MnSe (F-43m, no. 216), NSP calculation | AM05 (remark: doubtful) | density of states within about 0.4 eV of the Fermi energy: 1.314 states/eV per atom
Mo3ReS8 (Pm), +1.6% biaxial strain in the (001) plane, other dimensions held | GFN1-xTB (tight binding) (remark: doubtful: it relaxed to a cell whose proportions differ from the given one's by over 8%) | density of states within about 0.4 eV of the Fermi energy: 0.233 states/eV per atom | strain energy per atom: 5.016 meV/atom | average in-plane stress (σ_xx + σ_yy)/2 (tensile > 0): 2.835 GPa
La3Au4 (R-3, no. 148) | GGA-PBEsol | density of states within about 0.4 eV of the Fermi energy: 0.769 states/eV per atom
Ti4V3N7 (C2/m, no. 12), under uniaxial strain of +2% in the [100] direction, other dimensions fixed | DFT-LDA | density of states within about 0.4 eV of the Fermi energy: 0.512 states/eV per atom | strain energy per atom: 6.148 meV/atom | σ (uniaxial, tension positive): 10.63 GPa
eta-MgZn2 (P6_3/mmc, no. 194) | GGA-PBE (remark: doubtful) | density of states within about 0.4 eV of the Fermi energy: 0.264 states/eV per atom
orthorhombic LaBa2Cu3O7 | GGA-PBEsol (remark: doubtful) | density of states within about 0.4 eV of the Fermi energy: 0.357 states/eV per atom
Ir5Rh (Pmm2) | r²SCAN | density of states within about 0.4 eV of the Fermi energy: 1.216 states/eV per atom
W3MoFe8 (P3m1), +2% biaxial strain in the (10-10) plane | GGA-PBE (remark: doubtful) | density of states within about 0.4 eV of the Fermi energy: 1.130 states/eV per atom | electron spin polarization in an energy window around E_F: 9.76 % | maximum spin magnetic moment on a single atom: 1.506 μ_B | strain energy per atom: 13.06 meV/atom | average in-plane stress (σ_xx + σ_yy)/2 (tensile > 0): 8.458 GPa
Sb4NCl (P3m1) | rev-vdW-DF2 | density of states within about 0.4 eV of the Fermi energy: 0.355 states/eV per atom
InB7N8 (Pmm2) | DFT-LDA | density of states within about 0.4 eV of the Fermi energy: 0.043 states/eV per atom
InAl5N5P (P3m1, no. 156) | r²SCAN | density of states within about 0.4 eV of the Fermi energy: 0.085 states/eV per atom
Re2MoO9 (Cmmm, no. 65), external pressure of 9 GPa | GGA-PBEsol (remark: doubtful) | density of states within about 0.4 eV of the Fermi energy: 0.286 states/eV per atom
Fe2PtPdNi8 (Pm, no. 6) | DFT-LDA | density of states within about 0.4 eV of the Fermi energy: 1.129 states/eV per atom | electron spin polarization in an energy window around E_F: -52.28 % | maximum spin magnetic moment on a single atom: 2.856 μ_B
NbPt3S6Se2 (P2/m, no. 10) | GGA-PBE (remark: doubtful) | density of states within about 0.4 eV of the Fermi energy: 0.355 states/eV per atom
CaCu5O6 (P3m1) | GGA-PBE | density of states within about 0.4 eV of the Fermi energy: 0.947 states/eV per atom | electron spin polarization in an energy window around E_F: -27.80 % | maximum spin magnetic moment on a single atom: 0.498 μ_B
RuIr2NbO8 (Imm2, no. 44) | r²SCAN | density of states within about 0.4 eV of the Fermi energy: 0.388 states/eV per atom
Fe5Pt3Ni4 (Pm, no. 6) | optB88-vdW | density of states within about 0.4 eV of the Fermi energy: 0.964 states/eV per atom | electron spin polarization in an energy window around E_F: -38.14 % | maximum spin magnetic moment on a single atom: 2.835 μ_B
Na8InHg3Pb4 (P-6m2, no. 187), biaxial ε_∥ = -1.5%, (0001) plane | r²SCAN | density of states within about 0.4 eV of the Fermi energy: 0.253 states/eV per atom
pyrite-type PtSb2 (Pa-3, no. 205), biaxial ε_∥ = +2%, (001) plane | r²SCAN | density of states within about 0.4 eV of the Fermi energy: 0.170 states/eV per atom | strain energy per atom: 14.91 meV/atom | average in-plane stress (σ_xx + σ_yy)/2 (tensile > 0): 4.975 GPa
La2CoIn5Ga5 (I-4m2), +1% biaxial strain in the (100) plane, other dimensions held | GGA-PBEsol | density of states within about 0.4 eV of the Fermi energy: 0.403 states/eV per atom
SrLaC12 (P4/mmm, no. 123) | DFT-LDA | density of states within about 0.4 eV of the Fermi energy: 0.680 states/eV per atom
HfVTi2O8 (Cmmm), -1.6% uniaxial strain along [100] | vdW-DF-C09 (remark: doubtful) | density of states within about 0.4 eV of the Fermi energy: 0.272 states/eV per atom | electron spin polarization in an energy window around E_F: 91.48 %
MnCoNi2 (Pmmm, no. 47), uniaxial [001] strain of -0.5% | AM05 | density of states within about 0.4 eV of the Fermi energy: 1.294 states/eV per atom | maximum spin magnetic moment on a single atom: 2.813 μ_B
AgCu3Ru2S6 (C2/m, no. 12) | GGA-PBE | density of states within about 0.4 eV of the Fermi energy: 0.672 states/eV per atom
SnCSi (P3m1, no. 156) | GGA-PBEsol | density of states within about 0.4 eV of the Fermi energy: 0.282 states/eV per atom
TiPt4Te6Se4 (P3m1, no. 156), biaxial ε_∥ = -1.2%, (0001) plane | DFT-LDA | density of states within about 0.4 eV of the Fermi energy: 0.399 states/eV per atom
VNb2TaSe8 (Cmmm, no. 65) | GGA-PBE | density of states within about 0.4 eV of the Fermi energy: 0.630 states/eV per atom | electron spin polarization in an energy window around E_F: 15.24 %
Ta2Mo2Ge3Si5 (Amm2, no. 38), at the lattice parameters of V2Mo2Ge3Si5 | RPBE | density of states within about 0.4 eV of the Fermi energy: 0.268 states/eV per atom
W3MoSe3Te5 (Pm, no. 6), under uniaxial strain of +1.6% in the [010] direction, other dimensions fixed | r2SCAN+D3(BJ) | density of states within about 0.4 eV of the Fermi energy: 0.222 states/eV per atom
Zr2SSe2Te (P3m1, no. 156), uniaxial [1-100] strain of -1% | GGA-PBEsol | density of states within about 0.4 eV of the Fermi energy: 0.482 states/eV per atom
Ta5NbN6 (Imm2, no. 44) | GGA-PBE | density of states within about 0.4 eV of the Fermi energy: 0.119 states/eV per atom
ordered Si3.5Ge1.5C2 (R3m, no. 160), biaxial ε_∥ = -1.5%, (0001) plane | r²SCAN | density of states within about 0.4 eV of the Fermi energy: 0.226 states/eV per atom